Calculated properties

Within LAK on r2SCAN geometries, an O atom (bonded to 1 In, 1 Ga and 2 Zn; 3.08 Å from the defect) at an O vacancy (charge +2; the missing O was bonded to 3 In and 1 Ga; nearest metals Ga at 2.1 Å, In at 2.5 Å, In at 2.5 Å, In at 2.7 Å and In at 3.3 Å) in amorphous In-Ga-Zn oxide (In:Ga:Zn = 3:1:1) (remark: such values missed their lab check; a learned potential made the glass; the sign means little, as η is near 1) is found to have a nuclear quadrupole coupling constant C_Q of ¹⁷O of -2.05 MHz.
A surface Hf atom (bonded to 6 O and H; 1.9 Å below the adsorbate-free surface's top heavy atom) beside intact adsorbed B2H6 on hydroxylated (-111) surface of monoclinic HfO2 with 2.3 terminal and 2.3 bridging OH groups per nm² (coverage 0.76 × 10¹⁴ cm⁻²) was studied in r2SCAN on r2SCAN+rVV10 geometries (remark: at best metastable, as a reacted form is lower), where its initial-state Bader charge of Hf (no core hole) equals 2.62 e and its Bader charge on core-ionised Hf, counting the hole's positive charge equals 2.75 e.